Relaxed structures from a DFT study of interstitial H near the interface of Si3N4 on Si(111)

They can include metastable forms and reference structures, such as a clean host or a free molecule. Learned potentials proposed many of the starting structures, and made any amorphous part.

A periodic cell (H26N83Si172, net moment 1 μB), relaxed in r2SCAN:
281
Lattice="11.5491 0 0 0 13.3358 0 -0.9832 0.6514 26.3475" pbc="T T T"
Si 1.602 3.385 0.499
Si 7.406 6.519 0.46
Si 11.101 6.691 0.532
Si 3.619 6.923 0.603
Si 11.219 0.316 0.742
Si 5.271 3.597 0.717
Si 1.781 10.2 0.702
Si 5.685 10.211 0.724
Si 3.492 0.193 0.782
Si 9.331 3.372 1.01
Si 9.31 10.243 0.956
Si 7.487 0.182 1.157
Si 1.629 5.682 1.189
Si 11.31 9.006 1.318
Si 7.467 8.853 1.399
Si 5.443 5.753 1.548
Si 3.686 9.106 1.471
Si 1.573 12.414 1.514
Si 3.478 2.388 1.581
Si 7.251 2.471 1.619
Si 9.282 5.649 1.608
Si 5.464 12.408 1.556
Si 11.319 2.414 1.728
Si 9.434 12.429 1.816
Si 1.668 5.694 3.68
Si 7.443 8.985 3.803
Si 11.32 9.02 3.752
Si 3.633 9.059 3.83
Si 3.554 2.393 3.924
Si 9.346 5.713 3.945
Si 5.508 5.752 3.908
Si 1.629 12.403 3.883
Si 5.482 12.412 3.897
Si 7.381 2.421 3.954
Si 11.302 2.383 4.036
Si 9.421 12.394 4.095
Si 1.693 7.905 4.542
Si 3.567 4.622 4.638
Si 9.393 7.95 4.625
Si 7.419 11.247 4.603
Si 3.572 11.275 4.616
Si 5.482 1.287 4.714
Si 7.414 4.623 4.72
Si 11.315 4.628 4.652
Si 5.523 7.957 4.682
Si 11.332 11.219 4.695
Si 1.67 1.262 4.751
Si 9.328 1.307 4.753
Si 1.697 7.906 6.935
Si -0.252 4.609 7.019
Si 3.592 4.599 7.023
Si 9.38 7.939 6.989
Si 5.518 7.955 7.034
Si -0.231 11.271 7.032
Si 3.594 11.275 6.959
Si 7.415 11.276 6.978
Si 1.68 1.271 7.095
Si 5.514 1.288 7.062
Si 9.339 1.283 7.1
Si 7.444 4.616 7.061
Si 1.695 10.14 7.714
Si 9.355 10.172 7.711
Si 1.659 3.51 7.847
Si -0.232 6.825 7.755
Si 3.608 6.806 7.8
Si 7.439 6.84 7.792
Si 5.502 10.184 7.798
Si -0.261 13.512 7.84
Si 3.614 13.469 7.798
Si 5.534 3.51 7.86
Si 9.363 3.498 7.862
Si 7.408 13.487 7.864
Si 1.696 10.173 10.037
Si 9.356 10.172 10.033
Si -0.226 6.812 10.103
Si 7.423 6.825 10.14
Si 3.637 13.459 10.131
Si 1.653 3.515 10.223
Si 5.576 3.505 10.245
Si 9.352 3.473 10.239
Si 3.634 6.78 10.168
Si 5.502 10.185 10.161
Si -0.251 13.546 10.211
Si 7.404 13.48 10.258
Si -0.245 9.07 10.708
Si 3.617 2.355 10.827
Si 3.565 9.019 10.831
Si 7.451 9.06 10.835
Si 9.363 5.732 10.867
Si 1.698 12.389 10.87
Si 9.377 12.361 10.877
Si 1.691 5.75 11.004
Si -0.271 2.437 11.111
Si 5.557 5.717 11.104
Si 5.479 12.357 11.112
Si 7.452 2.344 11.161
Si -0.27 9.076 12.995
Si 3.611 2.348 13.123
Si 3.485 9.042 13.143
Si 9.363 5.801 13.186
Si 7.404 9.078 13.154
Si 9.386 12.339 13.198
Si 1.678 12.449 13.206
Si 1.784 5.801 13.394
Si -0.291 2.566 13.543
Si 5.602 5.731 13.549
Si 7.476 2.304 13.639
Si 5.41 12.314 13.553
Si 9.37 8.043 13.868
Si -0.194 11.249 13.876
Si 1.669 1.363 14.021
Si 5.44 8.085 13.997
Si 7.458 11.242 14.023
Si 3.65 4.477 14.083
Si 1.537 8.058 14.067
Si -0.244 5.03 14.194
Si 3.394 11.121 14.165
Si 9.54 1.063 14.281
Si 5.319 1.21 14.332
Si 7.64 4.656 14.335
H 7.646 11.036 15.494
N 9.683 8.22 15.591
N 5.386 8.689 15.625
N 0.15 11.22 15.622
N 1.949 1.457 15.735
N 3.534 3.88 15.693
H 7.102 2.152 15.79
N -0.535 5.87 15.818
N 1.044 8.429 15.798
N 3.004 10.456 15.814
N 9.855 13.589 15.851
N 8.094 4.813 16.039
H 9.38 9.119 15.956
N 4.775 1.231 16.07
H 6.142 8.348 16.216
Si 3.338 2.243 16.309
Si -0.418 7.613 16.301
Si 1.333 10.107 16.313
H 1.537 0.773 16.373
H -0.303 3.161 16.641
Si 9.725 5.009 16.628
Si 4.304 9.571 16.619
Si -0.58 12.4 16.645
N 7.158 2.252 16.805
N 10.28 3.387 16.847
Si 8.772 13.367 17.186
Si 7.107 3.945 17.261
Si 4.029 4.394 17.276
N 7.05 13.015 17.263
Si 5.945 1.155 17.366
N 5.633 4.618 17.522
H 3.227 7.633 17.506
H 8.181 7.852 17.53
H 3.517 12.441 17.574
H 1.996 5.436 17.671
N 5.224 10.571 17.67
N 9.677 11.91 17.658
N 0.651 13.058 17.724
N 3.66 8.508 17.793
N 3.252 2.874 17.894
N 2.935 5.528 18.043
N 10.842 8.156 18.043
N 1 10.403 18.02
Si 6.619 11.506 18.025
H 0.316 0.564 18.188
N 9.587 5.803 18.157
Si 9.65 2.719 18.279
N 9.395 1.044 18.427
Si 9.279 7.427 18.387
N 7.856 10.36 18.526
N 3.222 12.166 18.507
N 8.176 3.61 18.645
Si 1.555 11.943 18.699
H 10.148 5.394 18.896
N 5.136 1.435 19.016
Si 0.09 9.34 19.023
Si 9.249 11.219 19.126
H 0.165 3.515 19.153
Si 4.459 11.161 19.162
Si 4.442 8.376 19.295
N -0.592 2.903 19.432
N 6.133 8.115 19.372
H 7.34 1.075 19.541
Si 3.761 2.549 19.451
N 5.893 12.066 19.476
Si 3.083 5.568 19.75
Si 7.351 9.255 19.674
Si 8.702 0.672 19.934
H 1.634 1.728 19.922
N 8.482 7.775 19.988
N 10.351 10.158 20.003
Si 7.793 4.18 20.174
N 3.711 7.122 20.153
Si 5.591 13.584 20.164
N 4.063 4.155 20.281
N 6.606 5.415 20.292
N 1.187 9.001 20.344
N 4.13 9.818 20.257
N 8.602 12.332 20.304
N 1.503 11.973 20.439
N 2.437 1.971 20.497
N 1.522 6.107 20.544
Si 6.835 7.013 20.47
Si 2.201 7.686 20.809
H 9.096 7.869 20.802
N 9.285 4.529 20.944
Si 10.376 3.162 21.002
N 9.178 1.817 21.154
N 6.778 3.238 21.239
Si 5.509 4.41 21.228
N 7.211 9.938 21.214
Si 1.375 10.49 21.349
N 4.376 12.961 21.262
N 6.581 0.647 21.564
Si 2.772 12.522 21.614
Si 7.741 11.562 21.702
N 0.335 3.922 21.803
Si 10.207 10.104 21.769
Si 0.664 5.577 21.914
Si 7.617 1.957 21.974
Si 3.783 9.67 22.017
N 6.536 7.36 22.143
Si 2.073 1.954 22.212
N 2.741 10.94 22.331
N 2.718 8.278 22.363
Si 9.423 5.033 22.536
N -0.84 6.223 22.535
Si 6.606 8.981 22.543
N 0.164 10.387 22.506
N 9.131 11.181 22.588
Si 5.492 13.142 22.57
N 9.617 8.714 22.769
N 2.427 13.671 22.775
N 5.189 4.994 22.872
N 6.533 11.892 23.004
N 5.079 9.551 23.064
N 0.592 1.906 23.188
N 3.331 2.696 23.249
H 2.581 5.434 23.162
N 8.066 5.533 23.338
N 1.686 5.903 23.304
N 9.943 3.615 23.414
Si 6.457 6.121 23.397
Si 0.088 3.505 23.496
N 7.815 1.896 23.67
Si 10.398 7.464 23.656
Si 2.071 7.532 23.751
Si 8.902 9.955 23.793
Si 3.299 1.076 24.036
Si 4.397 3.853 24.006
N 4.964 13.911 24.009
N 7.293 9.543 24.078
Si 5.944 10.662 24.074
N 0.432 8.218 24.237
Si 0.191 10.069 24.176
Si 6.36 1.524 24.566
Si 9.118 2.665 24.598
Si 0.585 1.699 24.904
N 5.607 2.985 24.868
N 10.181 10.194 24.895
Si 8.339 5.704 25.036
H 3.886 8.109 25.009
H 2.066 11.202 25.019
N 0.633 3.485 25.16
H 6.282 3.657 25.229
N 6.719 6.461 25.156
N 9.673 6.896 25.153
N 2.973 7.692 25.182
H 0.443 8.014 25.25
H 4.948 12.258 25.228
H 3.368 5.563 25.331
N 1.148 10.869 25.29
N 2.162 0.989 25.386
N 10.347 1.464 25.353
N 3.874 4.69 25.395
H 10.109 11.057 25.418
N 5.045 11.251 25.374
N 8.53 4.033 25.602
H 7.682 13.332 25.613
N 7.066 0.757 25.866
H 8.148 11.265 25.855

A periodic cell (H26N83Si172, charge -1), relaxed in r2SCAN:
281
Lattice="11.5491 0 0 0 13.3358 0 -0.9832 0.6514 26.3475" pbc="T T T"
Si 1.592 3.363 0.533
Si 7.391 6.481 0.484
Si 11.155 6.66 0.496
Si 3.322 7.11 0.462
Si 11.221 0.302 0.737
Si 5.258 3.654 0.733
Si 1.82 10.179 0.659
Si 5.728 10.226 0.738
Si 3.5 0.194 0.785
Si 9.347 10.214 0.943
Si 9.338 3.394 1.004
Si 7.502 0.205 1.159
Si 1.614 5.621 1.276
Si 11.354 8.985 1.274
Si 7.495 8.839 1.395
Si 5.322 5.853 1.473
Si 3.74 9.167 1.505
Si 1.575 12.394 1.482
Si 3.49 2.387 1.585
Si 7.246 2.498 1.6
Si 9.311 5.669 1.59
Si 5.485 12.422 1.553
Si 11.302 2.391 1.728
Si 9.436 12.406 1.8
Si 1.651 5.656 3.713
Si 11.333 9.011 3.726
Si 5.503 5.759 3.834
Si 7.453 8.983 3.795
Si 3.65 9.067 3.841
Si 3.555 2.394 3.926
Si 7.383 2.431 3.94
Si 9.345 5.711 3.931
Si 1.634 12.398 3.858
Si 5.487 12.412 3.894
Si 11.3 2.383 4.037
Si 9.429 12.392 4.082
Si 1.701 7.895 4.538
Si 3.577 4.626 4.642
Si 9.402 7.948 4.623
Si 7.424 11.249 4.604
Si 3.57 11.279 4.627
Si 1.668 1.256 4.749
Si 5.485 1.29 4.712
Si 9.323 1.306 4.749
Si 7.396 4.64 4.705
Si 11.297 4.626 4.686
Si 5.531 7.947 4.68
Si 11.337 11.21 4.685
Si 1.699 7.908 6.93
Si 3.595 4.601 7.025
Si 11.28 4.603 7.041
Si 9.383 7.939 6.986
Si 5.522 7.952 7.03
Si -0.228 11.271 7.024
Si 3.594 11.285 6.966
Si 7.416 11.278 6.977
Si 1.679 1.273 7.094
Si 5.516 1.292 7.062
Si 9.335 1.284 7.099
Si 7.441 4.62 7.051
Si 1.694 10.143 7.72
Si 9.357 10.175 7.712
Si -0.232 6.827 7.765
Si 3.608 6.809 7.806
Si 7.441 6.841 7.799
Si 5.5 10.184 7.8
Si -0.263 13.513 7.844
Si 3.613 13.477 7.81
Si 1.655 3.513 7.852
Si 5.534 3.515 7.869
Si 9.347 3.496 7.879
Si 7.405 13.488 7.872
Si 1.694 10.178 10.041
Si 9.356 10.178 10.034
Si -0.228 6.816 10.111
Si 7.423 6.827 10.146
Si 3.635 13.465 10.139
Si 1.649 3.518 10.228
Si 3.632 6.783 10.174
Si 5.501 10.187 10.163
Si -0.254 13.55 10.214
Si 5.574 3.509 10.254
Si 9.344 3.474 10.252
Si 7.403 13.484 10.266
Si -0.248 9.076 10.719
Si 3.614 2.36 10.838
Si 3.563 9.023 10.839
Si 7.451 9.065 10.84
Si 9.361 5.736 10.88
Si 1.695 12.394 10.877
Si 9.374 12.364 10.888
Si 1.687 5.754 11.015
Si -0.277 2.441 11.122
Si 5.554 5.723 11.115
Si 5.477 12.359 11.119
Si 7.446 2.346 11.178
Si -0.27 9.083 13.005
Si 3.609 2.351 13.131
Si 9.362 5.807 13.198
Si 3.483 9.047 13.151
Si 7.406 9.083 13.157
Si 9.385 12.345 13.209
Si 1.676 12.453 13.211
Si 1.78 5.807 13.405
Si -0.292 2.573 13.556
Si 5.6 5.735 13.561
Si 5.408 12.319 13.559
Si 7.473 2.308 13.653
Si 9.371 8.05 13.879
Si -0.194 11.256 13.889
Si 1.668 1.365 14.031
Si 5.442 8.093 14
Si 7.456 11.246 14.029
Si 3.647 4.479 14.088
Si 1.535 8.065 14.079
Si -0.247 5.038 14.212
Si 3.393 11.126 14.172
Si 9.541 1.068 14.297
Si 5.319 1.213 14.342
Si 7.642 4.661 14.35
H 7.644 11.038 15.499
N 9.685 8.229 15.597
N 5.4 8.71 15.619
N 0.154 11.227 15.629
N 1.953 1.45 15.742
N 3.534 3.872 15.69
H 7.094 2.155 15.796
N -0.537 5.877 15.829
N 1.043 8.436 15.802
N 3.006 10.461 15.814
N 9.858 13.591 15.858
N 8.099 4.818 16.047
H 9.367 9.117 15.975
N 4.779 1.229 16.074
H 6.158 8.377 16.211
Si 3.341 2.238 16.317
Si -0.418 7.623 16.32
Si 1.336 10.113 16.326
H 1.534 0.774 16.385
Si 9.727 5.013 16.649
Si 4.312 9.581 16.622
H -0.296 3.174 16.671
Si -0.576 12.403 16.661
N 7.155 2.257 16.809
N 10.279 3.389 16.854
Si 8.774 13.367 17.197
Si 7.106 3.948 17.268
Si 4.028 4.395 17.274
N 7.054 13.018 17.261
Si 5.948 1.155 17.378
N 5.632 4.628 17.504
H 3.239 7.635 17.499
H 8.2 7.856 17.543
H 3.525 12.437 17.565
H 1.989 5.412 17.659
N 5.231 10.582 17.665
N 9.679 11.913 17.665
N 0.657 13.065 17.731
N 3.672 8.511 17.782
N 3.26 2.873 17.894
N 2.93 5.528 18.021
N 10.848 8.164 18.049
N 1.003 10.41 18.023
Si 6.623 11.51 18.032
H 0.312 0.563 18.203
N 9.595 5.808 18.174
Si 9.648 2.72 18.291
N 9.391 1.046 18.434
Si 9.289 7.433 18.414
N 7.86 10.366 18.529
N 3.231 12.169 18.499
N 8.172 3.615 18.647
Si 1.566 11.947 18.71
H 10.099 5.372 18.939
N 5.139 1.438 19.018
Si 0.094 9.348 19.041
Si 9.253 11.22 19.14
H 0.163 3.513 19.165
Si 4.464 11.163 19.167
Si 4.451 8.381 19.291
N -0.596 2.9 19.436
N 6.144 8.12 19.368
H 7.34 1.071 19.541
Si 3.763 2.555 19.457
N 5.895 12.076 19.473
Si 3.077 5.576 19.732
Si 7.357 9.261 19.683
Si 8.699 0.671 19.947
H 1.655 1.685 19.925
N 8.49 7.782 20.004
N 10.354 10.165 20.006
N 3.719 7.118 20.122
Si 7.791 4.184 20.181
N 4.141 9.82 20.248
Si 5.594 13.588 20.174
N 4.064 4.162 20.269
N 6.605 5.42 20.288
N 1.192 9.008 20.35
N 8.605 12.333 20.316
N 1.521 11.978 20.44
N 2.446 1.975 20.496
N 1.522 6.112 20.508
Si 6.836 7.019 20.476
Si 2.214 7.69 20.807
H 9.091 7.888 20.83
N 9.284 4.526 20.94
Si 10.382 3.162 21.015
N 9.175 1.819 21.158
N 6.773 3.244 21.238
Si 5.505 4.42 21.229
N 7.217 9.945 21.217
N 4.385 12.961 21.271
Si 1.372 10.497 21.369
N 6.582 0.66 21.569
Si 2.782 12.516 21.625
Si 7.756 11.556 21.726
N 0.346 3.912 21.785
Si 10.225 10.114 21.79
Si 0.672 5.575 21.889
Si 7.617 1.968 21.979
Si 3.789 9.651 22.024
N 6.537 7.363 22.145
Si 2.076 1.963 22.213
N 2.772 8.253 22.338
N 2.756 10.934 22.329
Si 9.432 5.046 22.53
N -0.831 6.205 22.515
N 0.159 10.472 22.512
Si 6.619 8.984 22.551
N 9.134 11.177 22.612
Si 5.503 13.147 22.58
N 9.617 8.704 22.746
N 2.431 13.678 22.775
N 5.183 5.004 22.87
H 2.636 5.488 23.044
N 6.548 11.904 23.018
N 5.099 9.573 23.053
N 0.607 1.929 23.2
N 3.34 2.7 23.24
N 1.718 5.884 23.246
N 8.062 5.521 23.328
N 9.96 3.619 23.403
Si 6.462 6.122 23.399
Si 0.111 3.537 23.5
Si 10.508 7.485 23.639
N 7.822 1.913 23.672
Si 2.012 7.551 23.735
Si 8.925 9.922 23.799
Si 3.305 1.085 24.034
Si 4.385 3.866 24.009
N 0.46 8.225 24.025
N 4.973 13.927 24.014
N 7.304 9.539 24.084
Si 5.958 10.661 24.08
Si 0.23 9.957 24.17
Si 6.364 1.551 24.568
Si 9.132 2.681 24.595
Si 0.591 1.716 24.911
N 5.619 3.017 24.86
N 10.205 10.147 24.902
Si 8.366 5.725 25.015
H 3.96 7.574 25.038
H 2.036 11.258 24.96
N 9.711 6.884 25.128
N 2.958 7.667 25.144
N 0.632 3.496 25.179
H 6.298 3.694 25.204
N 6.731 6.459 25.16
H 4.977 12.266 25.237
H 3.185 5.453 25.346
N 1.148 10.875 25.258
H 10.167 11.059 25.341
N 2.174 1.006 25.39
N 10.353 1.473 25.357
N 3.836 4.678 25.398
N 5.079 11.261 25.389
N 8.551 4.049 25.6
H 7.669 13.343 25.605
N 7.074 0.783 25.869
H 8.172 11.257 25.851
H 1.046 8.48 26.336

A periodic cell (H26N83Si172, charge -1), relaxed in r2SCAN:
281
Lattice="11.5491 0 0 0 13.3358 0 -0.9832 0.6514 26.3475" pbc="T T T"
Si 11.345 6.81 0.343
Si 1.611 3.384 0.528
Si 7.444 6.491 0.47
Si 3.576 6.894 0.583
Si 11.219 0.315 0.741
Si 5.275 3.607 0.714
Si 1.748 10.163 0.674
Si 5.672 10.192 0.726
Si 3.491 0.186 0.786
Si 9.337 3.409 0.997
Si 9.317 10.243 0.975
Si 7.478 0.186 1.155
Si 1.639 5.651 1.286
Si 7.468 8.849 1.396
Si 11.289 9.012 1.406
Si 3.66 9.083 1.449
Si 9.395 5.701 1.518
Si 5.441 5.777 1.517
Si 1.571 12.39 1.491
Si 3.49 2.38 1.582
Si 7.261 2.479 1.595
Si 5.46 12.395 1.551
Si 11.309 2.414 1.724
Si 9.421 12.432 1.812
Si 1.684 5.667 3.722
Si 7.447 8.986 3.797
Si 3.627 9.054 3.814
Si 11.309 9.062 3.801
Si 3.562 2.4 3.927
Si 7.389 2.436 3.936
Si 9.376 5.73 3.864
Si 5.519 5.755 3.883
Si 1.631 12.406 3.868
Si 5.486 12.415 3.892
Si 11.304 2.39 4.032
Si 9.424 12.404 4.093
Si 1.684 7.907 4.551
Si 9.39 7.947 4.632
Si 3.57 11.274 4.611
Si 7.421 11.253 4.607
Si 1.671 1.266 4.749
Si 5.491 1.297 4.71
Si 3.587 4.625 4.667
Si 11.308 4.635 4.665
Si 7.443 4.65 4.691
Si 5.519 7.96 4.676
Si 11.334 11.248 4.733
Si 9.326 1.317 4.754
Si 1.696 7.913 6.94
Si -0.261 4.611 7.026
Si 3.604 4.601 7.043
Si 7.449 4.625 7.042
Si 9.373 7.938 6.992
Si 5.514 7.958 7.03
Si 3.591 11.279 6.956
Si 7.413 11.281 6.98
Si 1.679 1.278 7.095
Si 5.516 1.293 7.061
Si 9.336 1.293 7.103
Si -0.233 11.294 7.059
Si 1.69 10.149 7.727
Si 9.352 10.176 7.717
Si -0.237 6.83 7.766
Si 3.605 6.813 7.813
Si 7.432 6.843 7.801
Si 5.497 10.188 7.802
Si 3.612 13.474 7.801
Si -0.264 0.196 7.864
Si 1.655 3.518 7.853
Si 5.545 3.515 7.87
Si 9.355 3.506 7.875
Si 7.406 13.492 7.872
Si 1.693 10.181 10.047
Si 9.351 10.179 10.037
Si -0.231 6.819 10.111
Si 7.415 6.828 10.147
Si 3.634 13.464 10.134
Si 1.647 3.521 10.229
Si 3.629 6.785 10.179
Si 5.497 10.189 10.165
Si -0.256 13.561 10.228
Si 5.576 3.51 10.255
Si 9.344 3.481 10.25
Si 7.401 13.486 10.266
Si -0.251 9.078 10.719
Si 3.613 2.36 10.833
Si 3.56 9.025 10.843
Si 7.446 9.065 10.842
Si 9.356 5.742 10.881
Si 1.694 12.397 10.879
Si 9.372 12.367 10.888
Si 1.683 5.756 11.017
Si -0.279 2.451 11.13
Si 5.551 5.722 11.119
Si 5.474 12.361 11.118
Si 7.447 2.349 11.177
Si -0.274 9.084 13.005
Si 3.604 2.351 13.128
Si 9.357 5.811 13.199
Si 3.479 9.047 13.154
Si 7.401 9.083 13.159
Si 9.381 12.347 13.209
Si 1.673 12.455 13.213
Si 1.775 5.808 13.407
Si -0.298 2.579 13.561
Si 5.596 5.734 13.563
Si 5.403 12.319 13.558
Si 7.47 2.31 13.651
Si 9.367 8.053 13.881
Si -0.198 11.256 13.889
Si 1.661 1.367 14.031
Si 5.438 8.091 14.003
Si 7.452 11.247 14.028
Si 3.642 4.479 14.088
Si 1.53 8.065 14.08
Si -0.253 5.041 14.216
Si 3.388 11.126 14.173
Si 9.536 1.071 14.294
Si 5.313 1.213 14.339
Si 7.639 4.661 14.35
H 7.638 11.04 15.498
N 9.682 8.232 15.598
N 5.394 8.706 15.622
N 0.152 11.228 15.628
N 1.946 1.45 15.741
N 3.526 3.871 15.689
H 7.081 2.15 15.789
N -0.544 5.878 15.833
N 1.039 8.436 15.803
N 3.001 10.46 15.814
N 9.851 13.593 15.853
N 8.097 4.813 16.046
H 9.364 9.12 15.977
N 4.771 1.228 16.071
H 6.151 8.371 16.216
Si 3.334 2.237 16.316
Si -0.422 7.623 16.322
Si 1.331 10.112 16.326
H 1.525 0.773 16.383
Si 4.304 9.577 16.623
H -0.296 3.175 16.675
Si 9.723 5.011 16.654
Si -0.584 12.403 16.657
N 7.149 2.25 16.802
N 10.278 3.387 16.854
Si 8.763 13.363 17.189
Si 7.102 3.941 17.263
Si 4.023 4.392 17.273
N 7.042 13.013 17.258
Si 5.94 1.151 17.375
N 5.628 4.621 17.499
H 3.228 7.632 17.5
H 8.203 7.855 17.542
N 9.666 11.907 17.65
H 3.52 12.428 17.56
H 1.986 5.412 17.661
N 5.22 10.577 17.667
N 0.646 13.061 17.732
N 3.662 8.508 17.783
N 3.253 2.871 17.893
N 2.927 5.526 18.022
N 1.001 10.405 18.025
Si 6.613 11.505 18.031
N 10.847 8.16 18.051
H 0.303 0.558 18.206
N 9.588 5.804 18.18
Si 9.644 2.712 18.287
N 9.382 1.039 18.428
Si 9.287 7.429 18.419
N 7.849 10.357 18.521
N 3.224 12.167 18.495
N 8.166 3.606 18.64
Si 1.56 11.945 18.708
N 5.131 1.434 19.016
H 10.06 5.355 18.957
Si 0.092 9.345 19.044
Si 9.242 11.216 19.125
H 0.155 3.503 19.167
Si 4.454 11.159 19.168
Si 4.444 8.376 19.29
N -0.6 2.884 19.435
N 6.136 8.109 19.362
H 7.331 1.072 19.54
Si 3.757 2.553 19.456
N 5.885 12.071 19.474
Si 3.075 5.573 19.734
Si 7.346 9.254 19.678
Si 8.69 0.664 19.94
H 1.651 1.678 19.927
N 8.483 7.781 20.004
N 10.348 10.172 19.992
N 3.714 7.116 20.123
Si 7.781 4.168 20.176
Si 5.584 13.584 20.171
N 4.061 4.158 20.268
N 6.603 5.411 20.289
N 4.133 9.814 20.251
N 8.587 12.326 20.296
N 1.185 9.005 20.363
N 1.517 11.978 20.437
N 2.441 1.973 20.497
N 1.523 6.108 20.51
Si 6.83 7.011 20.474
Si 2.212 7.685 20.819
H 9.08 7.896 20.834
N 9.273 4.502 20.932
Si 10.376 3.147 21.015
N 9.171 1.803 21.157
N 6.763 3.227 21.233
Si 5.501 4.412 21.229
N 7.187 9.943 21.208
N 4.372 12.96 21.267
Si 1.355 10.502 21.37
N 6.577 0.643 21.568
Si 2.772 12.511 21.626
Si 7.725 11.559 21.708
N 0.34 3.905 21.777
Si 10.205 10.142 21.771
Si 0.652 5.57 21.873
Si 7.612 1.955 21.978
Si 3.778 9.641 22.026
N 6.529 7.357 22.142
Si 2.072 1.963 22.213
N 2.744 10.925 22.33
N 2.785 8.229 22.354
Si 9.419 5.039 22.517
N 10.692 6.211 22.454
Si 6.602 8.978 22.547
N 0.132 10.521 22.501
N 9.103 11.192 22.595
Si 5.486 13.141 22.578
N 9.596 8.723 22.706
N 2.422 13.675 22.775
N 5.184 4.993 22.87
N 6.521 11.893 23.013
H 2.578 5.431 23.106
N 5.08 9.556 23.065
N 0.606 1.934 23.204
N 3.337 2.696 23.244
N 8.052 5.504 23.321
N 1.671 5.868 23.262
N 9.96 3.62 23.399
Si 6.462 6.115 23.4
Si 0.112 3.545 23.499
Si 10.486 7.49 23.577
N 7.819 1.903 23.672
Si 1.983 7.534 23.735
Si 8.903 9.929 23.777
N 0.447 8.239 23.91
Si 3.296 1.079 24.036
Si 4.395 3.857 24.005
N 4.962 13.918 24.013
N 7.289 9.537 24.078
Si 0.191 9.955 24.143
Si 5.942 10.654 24.079
Si 6.363 1.531 24.567
Si 9.129 2.683 24.592
Si 0.586 1.723 24.914
N 5.615 2.996 24.866
N 10.173 10.139 24.878
Si 8.384 5.729 25.01
H 3.865 7.954 24.994
H 2.03 11.15 25.01
N 9.723 6.88 25.067
N 0.632 3.502 25.18
H 6.3 3.672 25.204
N 6.738 6.46 25.153
N 2.916 7.638 25.174
H 4.949 12.251 25.238
H 3.324 5.539 25.326
N 1.117 10.806 25.278
N 2.165 1.003 25.393
N 10.352 1.476 25.359
N 3.863 4.684 25.395
H 10.131 11.016 25.38
N 5.053 11.246 25.386
N 8.546 4.042 25.593
H 7.661 13.316 25.612
N 7.06 0.753 25.867
H 8.181 11.256 25.871
H -0.047 8.215 26.049
